{"compound": "LaPt2(110) with a Co2MnGe(110) overlayer", "method": "r2SCAN+rVV10", "W_sep [J m⁻²]": 2.97, "minimum interfacial distance [angstrom]": 2.52, "work function of Co2MnGe minus that of LaPt2 [eV]": 1.30}